{"compound": "Ti5ON4", "space_group": "Immm", "method": "r²SCAN", "crystal elongation from the Wulff construction": 1.02, "equilibrium morphology flatness": 1.02, "weighted surface energy of the Wulff shape [J/m^2]": 1.42, "formation energy E_f of 5 nm NPs [eV/atom]": -1.958, "sphericity Ψ of the equilibrium particle shape": 0.83}
{"compound": "ZnH(OH)", "space_group": "P3m1", "method": "r²SCAN", "incompressibility [GPa]": 40}
{"compound": "AgGa3V2O10", "space_group": "R-3m", "method": "r2SCAN+rVV10", "formation energy from the elements [eV/atom]": -2.04}
{"compound": "HfZnSi", "space_group": "Pnma", "method": "r²SCAN", "net magnetic moment μ [Bohr magnetons per atom]": 0.00}
{"compound": "La2BiO2", "space_group": "Cmme", "method": "HSE06 with spin-orbit coupling", "spin–orbit lowering of the HSE06 gap E_g [eV]": 0.00}
{"compound": "Li4MgCdAs2Te", "space_group": "P3m1", "method": "r2SCAN+rVV10", "V/N [Å³/atom]": 20.8}
{"compound": "HgZnGa2As2Se2", "space_group": "Pm", "method": "r2SCAN+rVV10", "shear modulus μ [GPa]": 31, "Young's modulus (Y) [GPa]": 81}
{"compound": "β-V2O5", "space_group": "P21/m", "system": "(10-1) surface", "method": "r2SCAN+U+rVV10", "surface formation energy [J/m^2]": 0.43}
{"compound": "Lu6Y4Te15", "space_group": "C2/m", "method": "r2SCAN+D4", "shear modulus μ [GPa]": 24, "Young's modulus (Y) [GPa]": 59}
{"compound": "La4NiS3", "space_group": "P2/c", "system": "(10-1) facet, spin-unpolarized", "method": "r²SCAN", "surface formation energy [J/m^2]": 0.69}
{"compound": "Ca26GeS27", "space_group": "Fm-3m", "method": "r²SCAN", "formation energy from the elements [eV/atom]": -2.37}
{"compound": "Zr4W3Mo3Re2", "space_group": "C2/m", "method": "r²SCAN", "V/N [Å³/atom]": 18.1}
{"compound": "Ac2C2N", "space_group": "P4/nmm", "method": "r2SCAN+rVV10", "formation energy from the elements [eV/atom]": -0.61}
{"compound": "CaPbMg7Si7F48", "space_group": "R3", "method": "r²SCAN", "net magnetic moment μ [Bohr magnetons per atom]": 0.00}
{"compound": "HfNF", "space_group": "Pmmn", "method": "r2SCAN+rVV10", "crystal density [g cm⁻³]": 9.09, "formation energy with respect to competing phases [meV per atom]": 85, "energy of cohesion [eV/atom]": 6.96}
{"compound": "Ba3Hf5O13", "space_group": "Pmma", "system": "(001) facet", "method": "r²SCAN", "VBM depth below vacuum [eV]": 5.04}